Simulation summary

Task: estimate the r2SCAN+rVV10 result for monoclinic C2H10CdCl4N2 (P21/c, No. 14).
Answer: hole density of states mass 2.7 m_e, effective density of valence states at 300 K 1.1e+20 per cm³ and distance to the next valence band 0.00 eV